cubic W [Im3̄m], K diffusion via vacancies, substitutional on the W site, paired with V_W / PBEsol on r²SCAN geometries (remark: not checked against measurements) / migration energy for three-dimensional diffusion 2.33 eV / highest transition-state energy among the impurity hops, referenced to the ground-state impurity–vacancy complex 0.03 eV / solute–vacancy binding energy (positive = attractive) 1.11 eV
clean Ta(110) surface, surface Ta atom (bonded to H and 10 Ta; 0.1 Å below the adsorbate-free surface's top heavy atom) beside reacted AlMe3 (split into C2H5Al (on Ta), H (on Ta) and CH3 (on Ta)), surface concentration Γ = 0.81 nm⁻² / r²SCAN+rVV10 (remark: other products may be lower) / Ta-H bond distance 1.87 Å / min. Ta-Ta bond distance 2.74 Å / max. Ta-Ta bond distance 3.28 Å
amorphous In-Ga oxide (In:Ga = 1:5), Ga atom (bonded to 4 O at 1.79 to 1.93 Å), defect-free, quenched sample 4 / LAK on r²SCAN geometries (remark: such values missed their lab check; a learned potential made the glass; the sign means little, as η is near 1) / ⁷¹Ga quadrupole coupling constant (C_Q) 20.4 MHz
PtSSe/HfS₂ van der Waals bilayer sliding from AbC AcB to AbC BaC stacking, upper PtSSe layer with S facing HfS₂, Se facing vacuum and Pt in between, atomic planes listed from the bottom, A/B/C for anions, layers strained to share one in-plane unit cell / optB86b-vdW (remark: not checked against measurements) / in-plane lattice parameter a 3.619 Å / change in the electrostatic potential discontinuity, top-side minus bottom-side vacuum -130.0 mV / switchable vertical polarization in 2D (half the absolute difference in areal dipole density between the two states) 0.576 pC/m
Re_1 on monolayer MoS₂ / HSE06+D3(BJ)//r²SCAN+rVV10 (remark: the same calculation in r2SCAN+rVV10 missed its lab check on metal adatoms; the adatom is metastable, as it's lower once it enters or rearranges the surface) / E_b of the adatom relative to the free atom (negative = bound) -1.769 eV
amorphous 3:2:1 indium-gallium-zinc oxide, O atom (bonded to 1 Ga and 2 Zn; 3.56 Å from the defect) at interstitial H (charge -1; as H on metal; nearest metals In at 1.8 Å, In at 1.9 Å, Zn at 3.0 Å, In at 3.2 Å and Ga at 3.2 Å) / HSE06 on r²SCAN geometries (remark: such values missed their lab check; a learned potential made the glass; usually not the lowest form at this charge; includes a lasting rearrangement of the glass) / ¹⁷O quadrupolar coupling constant C_Q 4.60 MHz
the reaction HCOOH* + O* → HCOO* + OH* on Ru(10-15) precovered with 8.9 O per nm², 1.35 nm² cell / harmonic transition-state theory on RPBE//rev-vdW-DF2 (remark: the layer rearranges into a higher form than its reference, and a lower one may exist; the search may have missed a lower arrangement of the layer) / log10 of the site-normalized backward rate constant in s⁻¹ at unit coverages, 300 °C 7.2
wurtzite AlN [P63mc], Ge on Al's site next to Hf on Al's site, charge +1, spin 1/2, about C1 symmetry, nucleus: N with 2 Al at 1.87 to 1.88 Å, 1 Ge at 1.94 Å and 1 Hf at 2.05 Å, 1.94 Å from the atom with the most spin / HSE06 (remark: this charge is never the stable one) / isotropic ¹⁴N hfcc 35.2 MHz / dipolar hyperfine coupling T of ¹⁴N (A∥ = A_iso + 2T) 5.45 MHz / spin density integrated over the atom's Voronoi cell 0.116 electrons / l = 0 projected spin population in the atom's PAW sphere 0.012 electrons / p-orbital spin population in the atom's PAW sphere 0.066 electrons
ZnO (zinc oxide), Tc at the Zn position, charge +1, spin 2, about Cs symmetry, nucleus: Tc with 5 O at 2.05 to 2.19 Å, part of the defect and with the most spin / PBEsol on HSE06 geometries / spin density integrated over the atom's Voronoi cell 2.936 electrons
(101)-oriented TiO₂/GeO₂ superlattice in the rutile structure, P21/c, 3:1 cation planes per period, zero-stress geometry, ideal rutile frame, monodomain, fixed strain, 0 K / LDA (remark: the same calculation in r2SCAN+rVV10 missed its lab check; undoped rutile TiO2 comes out much too soft) / secant permittivity along the layer normal between ±1 MV/cm 51.0 / out-of-plane polarisation induced by a field of 1 MV/cm 4.43 μC cm⁻² / W_st (1 MV/cm, E ⊥ layers) 2.21 J/cm³
m-HfO₂, Ce at the Hf position / HSE06 (remark: a further charge may be stable; not checked against measurements) / q_max (stable charge states) 0.00 e / lowest stable defect charge state -1 e
atomic O adsorbed on Si-terminated tetragonal WSi2(112) precovered with 9.6 CO per nm², 1.24 nm² cell / rev-vdW-DF2 (remark: the surface itself rearranges; the layer rearranges into a lower form than its reference; an adsorbed state may be short-lived; the layer has a lower arrangement that the search missed; the search may have missed a lower arrangement of the layer; may include a further rebuilding of the surface; the layer is metastable) / net charge of the adsorbed species by Bader analysis -1.59 e / ΔΦ_ads 0.04 eV / largest harmonic frequency of the adsorbed species 636 cm⁻¹
(010)-oriented β-Ga₂O₃ with a hydroxylated surface, 5.8 terminal and 5.8 bridge-bonded OH per nm², reaction O-Ga(NMe2)2* + H2O → O-Ga(NMe2)(OH)* + HNMe2 (co-reactant's ligand exchange; following O-H* + Ga(NMe2)3 → O-Ga(NMe2)2* + HNMe2; the grafted Ga is bonded to one O and one OH of the surface), A = 1.37 nm² per surface cell / rev-vdW-DF2//r²SCAN+rVV10 (remark: r2SCAN+rVV10 missed its lab check on barriers; a higher saddle may lie on the way; the saddle covers only a later part of the step) / forward reaction barrier from the adsorbed state 0.59 eV / ΔE‡ measured from the infinitely separated reactants -0.21 eV
wurtzite GaN [P63mc], Be on Ga's site next to Sc on Ga's site, net spin 1 μB at charge 0 and 0 μB at charge -1 / DD-r²SCAN (remark: such values missed their lab check) / vertical emission energy for radiative electron capture at charge state 0 1.76 eV / optical ionization energy (vertical) for hole detrapping from charge 0 1.93 eV
amorphous ternary oxide containing gallium and zinc in a mole ratio of 1 to 5, Zn atom (bonded to 5 O; 3.23 Å from the defect) at interstitial H (charge -1; as a hydroxyl; nearest metals Zn at 2.3 Å, Zn at 2.4 Å, Zn at 2.6 Å, Ga at 2.6 Å and Zn at 2.6 Å) / r²SCAN (remark: such values missed their lab check; a learned potential made the glass; metals trap two of the electrons, and in HSE06 such forms are almost never as stable as charge +1; includes a lasting rearrangement of the glass) / ⁶⁷Zn quadrupole coupling constant (C_Q) -9.9 MHz / quadrupolar asymmetry parameter η_Q 0.78
zinc-blende BAs, Cr at the B position, total magnetization (μB): 2 for q = +1, 3 for q = 0 / HISS (remark: may be a broken-symmetry spin state; such values missed their lab check) / vertical emission energy for radiative electron capture at charge state +1 1.64 eV / E_abs for electron photoemission to the conduction band from q = 0 (vertical) 2.03 eV / vertical optical emission energy, defect to valence band, charge 0 before capture 0.12 eV / optical ionization energy (vertical) for hole detrapping from charge +1 0.51 eV
TiN(111), with a full layer of NH in the places of the next N, one impact of a neutral 25 eV Ar atom, incident along the normal, on a line that passes 1.44 Å from H 1.0 Å above the top and 1.54 Å from H 1.0 Å above the top, slab at 0 K / r²SCAN molecular dynamics (remark: not checked against measurements; one trajectory, not a mean) / number of broken bonds remaining in the slab 0.00
the reaction MoHCp(CO)3* → MoCp(CO)3* + H* on Mo(110) precovered with 9.1 CO per nm², 1.75 nm² cell / optB88-vdW//rev-vdW-DF2 (remark: the same calculation in rev-vdW-DF2 missed its lab check on clean surfaces' barriers) / forward activation barrier from the adsorbed reactant 0.04 eV / ΔE_TS relative to the clean surface (gas-phase reference for both) 1.28 eV
bare Ni(111) surface, ordered monolayer of the sulfonic acid C8H18O3S (R-SO3H → RSO3* + ½ H2, R = octyl) / optB88-vdW on rev-vdW-DF2 geometries (remark: not checked against measurements; a small difference, which magnifies errors) / ΔE per added molecule (3.21 → 3.85 molecules/nm², ΔE < 0 favorable) -1.8 eV / ΔE per added molecule (3.85 → 4.81 molecules/nm², ΔE < 0 favorable) -2.4 eV
gaseous Hf(NMe2)(OEt), name: (dimethylamido)(ethoxo)hafnium / binary-encounter-Bethe (BEB) theory on G0W0 levels//ωB97X-D3(BJ) (remark: not checked against measurements) / total cross section for ionization by electron impact at 50 eV 21.7 Å² / total cross section for ionization by electron impact at 70 eV 22.5 Å² / total cross section for ionization by electron impact at 100 eV 21.6 Å² / total cross section for ionization by electron impact at 200 eV 16.9 Å² / total cross section for ionization by electron impact at 500 eV 9.86 Å² / total cross section for ionization by electron impact at 1000 eV 5.96 Å²
an O vacancy near the interface of amorphous HfO2 on monolayer WS2, 1.6 Å into the amorphous HfO2 from interface 2, at a site bonded to 3 Hf / TASK (remark: one site in one model; shallow levels aren't counted; the defect moves or rebonds away from this site; a lower structure may be missing) / most stable charge state from VBM to CBM of ML WS₂ 2 e
cubic PtAl₂ intermetallic [Fm3̄m], bound S–vacancy pair, with the vacancy on the Al site,, S with 4 Pt and 6 Al neighbors / PBEsol on rescaled r²SCAN geometries (remark: not checked against measurements; the lowest interstitial has a host atom off its site, which may take a high barrier to reach; in the undisturbed crystal it would dissolve less, bind to vacancies much more strongly and perhaps move faster) / E_b of interstitial S to the vacancy (no ZPE, E_b > 0 for attraction) 0.81 eV / S–vacancy binding energy (relative to interstitial S, positive for attraction, with r2SCAN ZPE correction) 0.81 eV
individual tin atom adsorbed on Si(111) whose outermost atoms are each terminated by one chlorine atom / HSE06//r²SCAN+rVV10 (remark: the same calculation in r2SCAN+rVV10 missed its lab check on barriers; the adatom is metastable, as it's lower once it enters or rearranges the surface; the program warned about an electronic state; may depend on the cell and k-mesh) / lowest hopping diffusion barrier 0.510 eV
the gas-phase ligand exchange Pt(CH2CHCH2)2 + Si2H6 → PtH(CH2CHCH2) + CH2CHCH2SiH2SiH3 / transition-state theory with Eckart tunneling on PW6B95-D3(BJ)//ωB97X-D3(BJ) (remark: not checked against measurements; a lower saddle may exist) / base-10 logarithm of the limiting high-pressure rate constant k_∞ in cm³ molecule⁻¹ s⁻¹ at 100 °C -22.2 / base-10 logarithm of the limiting high-pressure rate constant k_∞ in cm³ molecule⁻¹ s⁻¹ at 200 °C -20.3 / base-10 logarithm of the limiting high-pressure rate constant k_∞ in cm³ molecule⁻¹ s⁻¹ at 300 °C -19.2 / base-10 logarithm of the limiting high-pressure rate constant k_∞ in cm³ molecule⁻¹ s⁻¹ at 400 °C -18.5